Computed values

compound, symmetry, functional, result
IrRhCdGa, F-43m, PET-OMAD-S (machine-learned potential), bulk modulus B 196 GPa
Ga3AlNSbAs2, Pm, HISS, cell volume per atom 20.2 Å³ per atom
CrMoIr8, P4/m, BEEF-vdW, calculated E_gap 0.00 eV
Y3Zn2Ga, P4/mmm, HSE06 hybrid DFT, "near-Fermi-level density of states (DOS, window half-width ≈ 0.2 eV) 0.576 states/eV per atom"